[PBEsol] Ba2CaCl6 in P-62m: static dielectric constant = 11
[r2SCAN+D3(BJ)] AgCuHgI4 in I-4 (remark: doubtful): static dielectric constant = 9
[r2SCAN+D3(BJ)] AuCs3K2Sb2 in R-3m, +2.4% (0001) biaxial strain: static dielectric constant = 12
[r2SCAN] BaMgO2 in P4/nmm: static dielectric constant = 19
[r2SCAN] MgSe (magnesium selenide) in Cm: static dielectric constant = 7
[r2SCAN+D3(BJ)] β-HNSr: static dielectric constant = 32
[PBEsol] CdMg3O4 in Cmmm: static dielectric constant = 14
[PBEsol] AuCaF5 in P-1, -0.5% (001) biaxial strain: static dielectric constant = 7
[PBEsol] K3RbAu2P2 in Pm (remark: doubtful): static dielectric constant = 13
[PBEsol] Cl6Cs2LiTl in Fm-3m, (001) plane strained biaxially by +1.5%, remaining dimensions unchanged: static dielectric constant = 19
[PBEsol] PbZrO3 (lead zirconium oxide) in P21/m: static dielectric constant = 31; vs observed: PbZrO3 (Pbam): static permittivity 110 (antiferroelectric)
[r2SCAN] KRbLaYTeS3 in Pm: static dielectric constant = 12